When an O vacancy holding one H in amorphous In-Y oxide (In:Y = 5:1) (Fermi level at the conduction band minimum, against ½O2 and ½H2) is calculated with DFT-r2SCAN (remark: a learned potential made the glass; not checked against measurements; some of its traps are shallow in r2SCAN, and may ionise in a larger cell), the standard deviation over sites of the formation energy (charge -1) is 0.39 eV.